First-principles data

DFT-r2SCAN gives hexagonal TiW<sub>2</sub>AlC<sub>2</sub> (P6<sub>3</sub>/mmc) a wavelength of the reflectance dip of 480 nm and a reflectance at the dip minimum of 44 %.
r2SCAN+rVV10 gives monoclinic CuSbTe<sub>3</sub> (P2<sub>1</sub>/m) a wavelength of the reflectance dip of 730 nm and a reflectance at the dip minimum of 51 %.
DFT-r2SCAN gives tetragonal ScMgIn<sub>2</sub> (P4/mmm) a wavelength of the reflectance dip of 400 nm and a reflectance at the dip minimum of 49 %.
DFT-r2SCAN predicts that V2Mo5 (C2/m) has a wavelength of the reflectance dip of 400 nm and a reflectance at the dip minimum of 53 %.
DFT-r2SCAN predicts that cubic CoSnSb (F-43m) has a wavelength of the reflectance dip of 400 nm and a reflectance at the dip minimum of 42 %.
DFT-r2SCAN gives tetragonal CaTiPt<sub>2</sub>Zn (I-4m2) a wavelength of the reflectance dip of 520 nm and a reflectance at the dip minimum of 41 %.
DFT-r2SCAN predicts that tetragonal Ca<sub>4</sub>Ag<sub>3</sub>Au (P4/mmm) has a wavelength of the reflectance dip of 710 nm and a reflectance at the dip minimum of 62 %.
DFT-r2SCAN predicts that orthorhombic HfRhIrPt (Pmmm) has a wavelength of the reflectance dip of 530 nm and a reflectance at the dip minimum of 42 %.
r2SCAN+rVV10 gives rhombohedral ZrF (R-3m) a wavelength of the reflectance dip of 540 nm and a reflectance at the dip minimum of 32 %.
DFT-r2SCAN gives orthorhombic YPb<sub>2</sub> (Cmcm) a wavelength of the reflectance dip of 400 nm and a reflectance at the dip minimum of 52 %.
DFT-r2SCAN gives VMnRh4Ga2 (P4/mmm) a wavelength of the reflectance dip of 430 nm and a reflectance at the dip minimum of 47 %.
DFT-r2SCAN predicts that tetragonal LaAg<sub>2</sub>Si<sub>2</sub> (P4/nmm) has a wavelength of the reflectance dip of 720 nm and a reflectance at the dip minimum of 46 %.